According to r2SCAN, trigonal hafnium gold boride (Hf<sub>3</sub>Au<sub>2</sub>B<sub>4</sub>) [P-3m1, #164] has a shear modulus of 108 GPa and a Young's modulus E of 271 GPa. According to r2SCAN, Au2NiAl [P4mm] has a shear modulus of 33 GPa and a Young's modulus E of 94 GPa. According to r2SCAN, monoclinic V<sub>6</sub>CN [C2/c, #15] has a shear modulus of 89 GPa and a Young's modulus E of 237 GPa. According to r²SCAN+U, CuVO3 [R3c] has a shear modulus of 40 GPa and a Young's modulus E of 109 GPa. According to r2SCAN, tetragonal zirconium selenide (Zr<sub>3</sub>Se) [P4<sub>2</sub>/n, #86] has a shear modulus of 54 GPa and a Young's modulus E of 140 GPa. According to r2SCAN, monoclinic Hf<sub>6</sub>PtC<sub>4</sub>Cl<sub>3</sub> [C2/m, #12] has a shear modulus of 41 GPa and a Young's modulus E of 106 GPa. At the r²SCAN+rVV10 level, trigonal gold [P-3m1, #164] shows a shear modulus of 18 GPa and a Young's modulus E of 51 GPa. In experiments on Au (Fm-3m), the shear modulus is 27 GPa (approximate value). In experiments on Au (fcc, Fm-3m), the Young's modulus is 80 GPa (298 K). According to r2SCAN, rhombohedral Ga<sub>3</sub>O<sub>3</sub>(PO<sub>4</sub>) [R3m, #160] has a shear modulus of 68 GPa and a Young's modulus E of 179 GPa. According to r2SCAN, rhombohedral Mn<sub>3</sub>FeCo<sub>4</sub> intermetallic [R-3m, #166] has a shear modulus of 113 GPa and a Young's modulus E of 288 GPa. At the r²SCAN+U level, MnSbO4 [Cmmm] shows a shear modulus of 83 GPa and a Young's modulus E of 212 GPa. According to r²SCAN+rVV10, tetragonal mercury tin arsenide (HgSnAs<sub>2</sub>) [I-42d, #122] has a shear modulus of 25 GPa and a Young's modulus E of 66 GPa. According to r2SCAN, SrZr4N5 [C2/m] has a shear modulus of 141 GPa and a Young's modulus E of 344 GPa.